crystal  symmetry  functional  remark  ΔH<sub>mix</sub> relative to SnCu (P63/mmc) and SnAg (P63/mmc) [meV atom⁻¹]
Sn<sub>6</sub>CuAg<sub>5</sub>  R-3  hybrid DFT (HSE06)  doubtful: the cell and its end members may not have kept one structure  4.949